DFT results

r²SCAN predicts that Cs3AgCd2F9 in P-3m1, #164 has a 5p orbital population per Cs atom (occupied states) of 6.0, a DOS-weighted average of E − EF over occupied Cs 5p states of -6.25 eV, a 4d orbital population per Ag atom (occupied states) of 9.4, a DOS-weighted average of E − EF over occupied Ag 4d states of -2.65 eV, a 4d orbital population per Cd atom (occupied states) of 9.9 and a DOS-weighted average of E − EF over occupied Cd 4d states of -6.50 eV.
r2SCAN+rVV10 predicts that LaI2Cl in Cmcm, #63 has an in-plane electron mass of 2.9 m₀, an n-type DOS effective mass of 2.5 m₀, a conduction band effective density of states Nc at room temperature of 1e+20 per cm³, an energy distance from the lowest conduction band to the next of 0.00 eV, a valence-band hole effective mass of 1.8 m₀ and an in-plane effective mass of holes of 1.4 m₀.
r²SCAN gives Fe4CoNi in C2/m, #12 a minimum Fe–Co interatomic distance of 2.45 angstrom and a minimum Fe–Ni interatomic distance of 2.46 angstrom.
r2SCAN + spin-orbit coupling gives ordered PtBr0.5Cl0.5 in R3m, #160 a VB spin splitting of 13 meV, a linear spin-splitting coefficient for holes of 0.37 eV Å and a spin-orbit-induced spin splitting in the conduction band of 36 meV.
r²SCAN gives MgZr5N6 in C2/m a ħω_p of 5.56 eV, an rms Fermi velocity ⟨v_F²⟩^(1/2) of 7.31 ×10⁵ m/s, a figure of merit ρ0λ of 12.3 ×10⁻¹⁶ Ω m², a minimum plasma frequency of 4.56 eV, a highest plasma frequency ωp in any direction of 6.39 eV and a best-axis ρλ of 9.68 ×10⁻¹⁶ Ω m².
r²SCAN gives ScB4 in P4/mbm, #127 a second-order elastic constant C11 of 465 GPa, a second-order elastic constant C12 of 100 GPa, a second-order elastic constant C13 of 18.5 GPa, a second-order elastic constant C33 of 449 GPa, a second-order elastic constant C44 of 53.8 GPa and a second-order elastic constant C66 of 96.2 GPa.
r2SCAN+rVV10 predicts that NaPaBrCl4 in C2/m has a ΔE_hull of 78 meV per atom, an E_coh of 4.18 eV atom⁻¹, a crystallographic density Dx of 3.40 g/cm³ and a formation energy with SOC of -2.074 eV atom⁻¹.
r²SCAN predicts that BaLaZn2 in P4/mmm, #123 has a mean atomic volume of 29.9 Å³ per atom.
r²SCAN predicts that CrNiAl2 in P4/mmm, #123 has a mean atomic volume of 12.9 Å³ per atom.
r²SCAN gives Mn2TaGa in Fm-3m an Im ε_inter at ħω = 3 eV of 18 and an Im ε_inter at ħω = 5 eV of 12.
r²SCAN gives La3IrIn3Si2 in P-62m, #189 a reflectivity for light of wavelength 450 nm of 52 %, a reflectivity for light of wavelength 550 nm of 48 %, a reflectivity for light of wavelength 633 nm of 53 % and a reflectivity for light of wavelength 650 nm of 53 %.
r²SCAN predicts that HfFe4B in P6/mmm, #191 has an Im ε_inter at ħω = 3 eV of 16 and an Im ε_inter at ħω = 5 eV of 8.8.
r²SCAN gives Rb2Li2RhO4 in C2/m a ΔE_hull of 5 meV per atom, an E_coh of 3.87 eV atom⁻¹ and a crystallographic density Dx of 5.07 g/cm³.
r2SCAN+rVV10 predicts that BaRh2Bi2 in Fddd has a CIELAB lightness L* of 72, a colour parameter a* of 2, a CIELAB b* (+ yellow, − blue) of 7 and a CIELAB chroma C* of 7.
r2SCAN+rVV10 predicts that C7H13ClOPdS in P-1, #2 has a second-order elastic constant C45 of 0.6 GPa, a second-order elastic constant C46 of 3.2 GPa and a second-order elastic constant C56 of 0.8 GPa.
r²SCAN gives CaAg(SeO4)2 in C2/m a hole effective mass along the b axis of 1.4 m₀, a hole effective mass at 13° from the a axis of 4.2 m₀ and a mh* (13° from c*) of 15 m₀.
r²SCAN gives Pr2SnS5 in Pbam, #55 a 5d orbital population per Pr atom (occupied states) of 1.8, a 5s orbital population per Sn atom (occupied states) of 1.2, a tin 5s band centre (filled states only, valence band top at zero) of -8.21 eV, a 5p orbital population per Sn atom (occupied states) of 1.9, a 3p orbital population per S atom (occupied states) of 4.7 and a sulfur 3p band centre (filled states only, valence band top at zero) of -2.68 eV.
r²SCAN predicts that Cu4Au2Al in Cmmm, #65 has an energy width ΔE of the hyperbolic window of 0.00 eV and an interband ε2 averaged over 800–2500 nm of 44.
r²SCAN gives LuBi3O6 in R-3, #148 a 6p orbital population per Bi atom (occupied states) of 1.4, a bismuth 6p band centre (filled states only, valence band top at zero) of -3.61 eV, a 2p orbital population per O atom (occupied states) of 5.0 and an oxygen 2p band centre (filled states only, valence band top at zero) of -2.50 eV.
r2SCAN+U gives Sr2CoReO6 in P2_1/c, #14 a minimum Re–O interatomic distance of 1.89 angstrom, a minimum Co–O interatomic distance of 2.06 angstrom and a minimum Sr–O interatomic distance of 2.54 angstrom.
r²SCAN predicts that ScNbRu2 in Fm-3m, #225 has an Im ε_inter at ħω = 3 eV of 24 and an Im ε_inter at ħω = 5 eV of 14.
r²SCAN predicts that Y3RuO7 in Amm2, #38 has a largest on-site spin moment (sphere-integrated) of 1.52 Bohr magnetons, an average spin splitting in the highest 1 eV of occupied states of 0.016 eV, a mean spin splitting ⟨ΔEs⟩ of the empty bands (lowest 1 eV) of 0.007 eV and an E(best non-AM order) − E(best AM order) of -0.5 meV per magnetic atom.
r2SCAN+rVV10 predicts that NaPb2LaSe4 in P2/m, #10 has a formation energy of -1.31 eV atom⁻¹.
r²SCAN gives Y3Au5 in P-62m, #189 an average Bader volume per Y atom of 14.9 Å3 and an average Bader volume per Au atom of 26.4 Å3.